We ran r2SCAN meta-GGA on an O vacancy with 2 La in place of Zr and Hf beside it near the interface of orthorhombic Hf0.5Zr0.5O2(100) on amorphous SiO2 (at a depth of 0.7 Å in orthorhombic Hf0.5Zr0.5O2, measured from interface 1) (remark: one site in one model; shallow levels aren't counted) and found that its stable charge across the gap of orthorhombic Hf0.5Zr0.5O2 is 0.00 e.